DFT (r2SCAN) run on intermetallic Li2CuAl2 (#166) finished: volume-normalized absorption cross section of a small nanosphere in water (400–700 nm) = 10 μm²/μm³, volume-normalized absorption cross section of a small nanosphere in water (700–1350 nm) = 9.4 μm²/μm³